* Rb3SrIO6 (space group No. 167): r2SCAN meta-GGA shear modulus G 22 GPa, Young's modulus 56 GPa
* Na5InC12(BH4)2 (space group P3m1): r2SCAN+rVV10 shear modulus G 50 GPa, Young's modulus 121 GPa
* Ca3La2Ge5 (space group No. 63): r2SCAN meta-GGA shear modulus G 39 GPa, Young's modulus 95 GPa
* Mo2AlB2 (space group No. 127): r2SCAN meta-GGA shear modulus G 165 GPa, Young's modulus 412 GPa
* Bi3AsO6 (space group P-1): r2SCAN meta-GGA shear modulus G 25 GPa, Young's modulus 64 GPa
* KBa2VO5 (space group No. 140): r2SCAN meta-GGA shear modulus G 31 GPa, Young's modulus 80 GPa
* LiZr3Pd2N (space group No. 123): r2SCAN meta-GGA shear modulus G 54 GPa, Young's modulus 144 GPa
* KAl5O2N4 (space group No. 119): r2SCAN+rVV10 shear modulus G 74 GPa, Young's modulus 190 GPa
* tetrachlorostannane (space group No. 14): r2SCAN+rVV10 shear modulus G 5 GPa, Young's modulus 14 GPa
* MoBe2 (space group I4/mmm): r2SCAN meta-GGA shear modulus G 74 GPa, Young's modulus 196 GPa
* Mn2(SeO3)3(SeO4) (space group No. 147): r2SCAN+U+rVV10 shear modulus G 38 GPa, Young's modulus 91 GPa
* magnesium heptaboride (space group No. 74): r2SCAN meta-GGA shear modulus G 195 GPa, Young's modulus 435 GPa
* BaW30Al4Ge2B32 (space group No. 65): r2SCAN meta-GGA shear modulus G 135 GPa, Young's modulus 332 GPa
* V2Te (space group Pmmn): r2SCAN meta-GGA shear modulus G 36 GPa, Young's modulus 93 GPa
* Ir3Au2B2 (space group No. 194): r2SCAN meta-GGA shear modulus G 59 GPa, Young's modulus 164 GPa
* Co2FeAl (space group No. 123): r2SCAN meta-GGA shear modulus G 121 GPa, Young's modulus 302 GPa
* KBaHO (space group No. 129): r2SCAN meta-GGA shear modulus G 21 GPa, Young's modulus 52 GPa
* Sc2Nb5Ga3Al20 (space group No. 65): r2SCAN meta-GGA shear modulus G 97 GPa, Young's modulus 228 GPa
* Ca2AlPCl4 (space group P-3m1): r2SCAN meta-GGA shear modulus G 10 GPa, Young's modulus 25 GPa
* lithium bismuthate (space group No. 56): r2SCAN+rVV10 shear modulus G 58 GPa, Young's modulus 147 GPa
* MoTeF12 (space group No. 11): r2SCAN+rVV10 shear modulus G 10 GPa, Young's modulus 23 GPa
* CsZr3N4 (space group No. 166): r2SCAN meta-GGA shear modulus G 88 GPa, Young's modulus 220 GPa
* Hf7B10N2 (space group No. 166): r2SCAN meta-GGA shear modulus G 233 GPa, Young's modulus 539 GPa
* CaRh2B2 (space group No. 70): r2SCAN meta-GGA shear modulus G 58 GPa, Young's modulus 155 GPa
* Rh2W3O12 (space group No. 60): r2SCAN+U shear modulus G 32 GPa, Young's modulus 78 GPa
* Nb2VS4 (space group No. 11): r2SCAN meta-GGA shear modulus G 52 GPa, Young's modulus 127 GPa
* Na3CaMg5Al3P8 (space group No. 1): r2SCAN meta-GGA shear modulus G 35 GPa, Young's modulus 85 GPa
* SrYSc4Ga2Si2S2 (space group No. 59): r2SCAN meta-GGA shear modulus G 59 GPa, Young's modulus 143 GPa
* CsRh4GeSiAs (space group No. 129): r2SCAN meta-GGA shear modulus G 36 GPa, Young's modulus 89 GPa
* ordered Mg0.8Hg0.2S (space group No. 82): r2SCAN meta-GGA shear modulus G 20 GPa, Young's modulus 53 GPa
* ScCu2Si2 (space group I4/mmm): r2SCAN meta-GGA shear modulus G 74 GPa, Young's modulus 188 GPa
* FeSi6P4 (space group No. 1): r2SCAN meta-GGA shear modulus G 84 GPa, Young's modulus 199 GPa